Q: What does DFT (PBEsol) give for rhombohedral Pb2CdSn2S5 (No. 166) (-1.5% (0001) biaxial strain) (remark: without LO-TO splitting)?
A: The top optical phonon is 242 cm-1.

Q: What does DFT (PBEsol) give for trigonal MgCdZnO3 (No. 156) (-1.5% (0001) biaxial strain) (remark: without LO-TO splitting)?
A: The top optical phonon is 605 cm-1.